Q: What does r2SCAN with a full core hole give for an O atom (neighbours Zn at 1.98 Å (which has 6 O), Zn at 2.00 Å (4 O), In at 2.17 Å (5 O), In at 2.18 Å (6 O)) in amorphous InGaZnO4 quenched at 270 K/ps (non-defective cell, melt-quench realization 7, spectrum broadened by 1 eV, photon energies calibrated using the experimental ZnO peak) (remark: not checked against measurements; a learned potential made the glass)?
A: The cross section at the 1st of 3 maxima in the O K-edge NEXAFS spectrum is 1.11 Mb, the O K-edge absorption cross section at the 2nd of 3 peaks is 0.54 Mb and the peak absorption cross section σ_peak at the oxygen K edge (3rd peak out of 3) is 0.37 Mb.